Calculated properties

According to HSE06, ZrCoC in No. 189 has a density of states N(E) averaged over approximately EF ± 0.2 eV of 0.226 states/eV per atom, a spin polarization near the Fermi level of 23.79 % and a highest spin magnetic moment among all atomic sites of 1.646 μ_B.

At the HSE06 level, the (11-20) LaAuAs surface in No. 156 (film thickness 6.6 Å) shows a density of states N(E) averaged over approximately EF ± 0.2 eV of 0.338 states/eV per atom.

At the PBEsol level, the (001) YRe4Si2 surface in No. 136 (film thickness 4.1 Å) shows a density of states N(E) averaged over approximately EF ± 0.2 eV of 0.832 states/eV per atom.

At the PBEsol level, the (010) surface of YZr5N6 in C2/m (9.7 Å film) shows a density of states N(E) averaged over approximately EF ± 0.2 eV of 0.335 states/eV per atom.

At the rMS-RPBEl level, the (100) Mg2LaZn2 surface in No. 139 (film thickness 6.5 Å) shows a density of states N(E) averaged over approximately EF ± 0.2 eV of 0.808 states/eV per atom.

At the HSE06 level, a (10-10) thin film of RhIn2 (~13 Å thick) shows a density of states N(E) averaged over approximately EF ± 0.2 eV of 0.364 states/eV per atom.

According to rMS-RPBEl, the (10-10) V2CrB6 surface in No. 191 (film thickness 17.8 Å) (remark: doubtful) has a density of states N(E) averaged over approximately EF ± 0.2 eV of 0.383 states/eV per atom, a spin polarization near the Fermi level of -4.26 % and a highest spin magnetic moment among all atomic sites of 1.570 μ_B.

At the BEEF-vdW level, the (010) Sr3In4Ge2 surface in No. 12 (film thickness 9.2 Å) shows a density of states N(E) averaged over approximately EF ± 0.2 eV of 0.494 states/eV per atom.

According to r²SCAN, the (110) surface of MoNi2Zn in P4/mmm (11.1 Å film) has a density of states N(E) averaged over approximately EF ± 0.2 eV of 0.687 states/eV per atom.

At the r²SCAN level, the (001) In8Sn surface in No. 139 (film thickness 5.0 Å) (remark: doubtful) shows a density of states N(E) averaged over approximately EF ± 0.2 eV of 0.642 states/eV per atom.

At the rMS-RPBEl level, a (111) thin film of VPd3 (t ≈ 11 Å, outermost Pd atoms replaced with Pt) shows a density of states N(E) averaged over approximately EF ± 0.2 eV of 0.908 states/eV per atom, a spin polarization near the Fermi level of 47.88 % and a highest spin magnetic moment among all atomic sites of 1.671 μ_B.

According to HSE06, the (001) BaCa2Sn surface in No. 63 (film thickness 9.0 Å) has a density of states N(E) averaged over approximately EF ± 0.2 eV of 0.950 states/eV per atom.